First-principles data

formula	system	theory	remark	barrier height for polarization switching [meV per formula unit]
Pca2_1 Hf0.5Zr0.5O2:(Al,Ge) with 6.25% Al and 3.12% Ge on the cation sublattice and 1.56% charge-compensating V_O on the O sublattice	stress-free, one quasi-random Zr15Hf14Al2GeO63 cell, lowest unconstrained path found for polarization reversal in 32 formula units	DFT-LDA	not checked against measurements	24.0